Q: What does TASK give for O interstitial near the amorphous HfO2/amorphous In3GaZn2O8 interface (host: amorphous HfO2, depth from interface 2: 0.8 Å, coordination at charge 0: 3 Hf + 1 Zn, at charge -2: 3 Hf + 1 Zn) (remark: one site in one model; a metastable level in HSE06; the same calculation in HSE06 missed its lab check)?
A: The E_t − E_v (0/-1), a-In3GaZn2O8 is 1.06 eV and the E_t − E_v (-1/-2), a-In3GaZn2O8 is 0.83 eV.

Q: What does TASK give for O interstitial near the amorphous Al2O3/amorphous In3GaZn2O8 interface (a-In3GaZn2O8, 6.2 Å from interface 2, neighbours 1 In + 2 O at q = +2, 2 In + 1 Zn at q = -2) (remark: one site in one model; a metastable level in HSE06; the glass itself may hold the carrier; the same calculation in HSE06 missed its lab check)?
A: The E_t − E_v (+1/0), a-In3GaZn2O8 is 0.02 eV.